Simulation summary

Q: What does r²SCAN give for Cu2Au2In (C2/m)?
A: The N(EF) is 0.29 per eV per atom.

Q: What does r²SCAN give for Sr6CaHf(BO3)6 (R-3)?
A: The average electron effective mass is 1.10 m_0.

Task: estimate the r²SCAN result for AgCuAlF6 (P-31c).
Answer: n-type DOS effective mass 20 m_0, 300 K effective density of conduction-band states NC 2.3e+21 cm⁻³, ΔE to next CB (same spin) 2.28 eV, hole effective mass mp* 8.0 m_0, hole density-of-states effective mass 7.1 m_0 and effective density of states in the valence band at 300 K 4.8e+20 cm⁻³

Q: What does r²SCAN shifted to the HSE06 gap give for LaMg2TaN4 (Pmn2_1)?
A: The RI (long-wavelength limit) is 2.31, the high-frequency relative permittivity is 5.33, the index of refraction at 589 nm is 2.40, the birefringence Δn at long wavelengths is 0.073, the Δn at 589 nm is 0.082 and the V-number is 21.

Task: estimate the r²SCAN result for HfVPd14 (P4/mmm).
Answer: V quadrupolar coupling constant CQ (absolute value) 1.18 MHz and max. NQR freq. (V) 0.253 MHz

Task: estimate the r²SCAN result for GdYb(PO4)2 (I-4m2).
Answer: number of 5d electrons per gadolinium atom in filled states 1.2, Gd 5d-band center vs. VBM (occupied states) -3.36 eV, number of 4f electrons per gadolinium atom in filled states 7.1, Gd 4f-band center vs. VBM (occupied states) -1.84 eV, number of 5d electrons per ytterbium atom in filled states 1.1 and Yb 5d-band center vs. VBM (occupied states) -3.44 eV

Task: estimate the r²SCAN+rVV10 shifted to the HSE06 gap result for K2CdZr(C2O4)4·8H2O (I-4).
Answer: photon energy hν at the 1 per micron onset of direct absorption 5.28 eV, theoretical excess of the optical onset over the energy gap 0.54 eV, photon energy hν at the 10 per micron onset of direct absorption 6.16 eV, α_direct at λ = 589 nm 0.00 per μm and maximum theoretical PV efficiency for a 0.5-micrometer-thick absorber (direct absorption only) 0.0 %

Q: What does r²SCAN give for BaFeAm2S5 (I4/mcm)?
A: The Fe–S nearest-neighbor distance is 2.24 Å, the Am–S nearest-neighbor distance is 2.78 Å and the Ba–S nearest-neighbor distance is 3.34 Å.

Q: What does r²SCAN give for Li2InSn (Pmmn)?
A: The N(EF) is 0.22 per eV per atom.

Q: What does HSE06 give for Li2ScReN4 (I2_12_12_1)?
A: The theoretical bandgap is 3.2 eV.

Q: What does r²SCAN+rVV10 give for C5H5AgO4 (P2_1)?
A: The shear modulus is 5.4 GPa, the E is 14.8 GPa, the negative ratio of transverse to axial strain is 0.36, the density is 2.68 g/cm³, the B is 17.1 GPa and the universal elastic anisotropy (AU) is 5.4.

Task: estimate the r²SCAN result for LaPdGa2 (Cmmm).
Answer: mean net atomic charge of La from Bader analysis 1.56 e, mean net atomic charge of Pd from Bader analysis -1.01 e and mean net atomic charge of Ga from Bader analysis -0.27 e